Crystal, Theory, Remark, ΔE_elec of reaction [eV], Reaction Gibbs energy at 200 °C with all gaseous species at partial pressures of 1 bar [eV], Reaction Gibbs energy at 300 °C with all gaseous species at partial pressures of 1 bar [eV], Reaction Gibbs energy at 400 °C with all gaseous species at partial pressures of 1 bar [eV]
"gas-to-solid reaction forming one MoSi2(s) from MoF5(g) and 39/4 SiH2Cl2(g), with 5/4 SiF4(g), 13/2 SiHCl3(g) and 13/2 H2(g) as by-products", optB88-vdW//rev-vdW-DF2, "this method missed its lab check, putting depositions too far uphill", -7.22, -8.39, -8.59, -8.80
the reaction WCl6(g) + 3 SiH4(g) → W(s) + 3 SiCl2(g) + 6 H2(g), optB88-vdW//rev-vdW-DF2, "this method missed its lab check, putting depositions too far uphill", 0.93, -2.68, -3.36, -4.05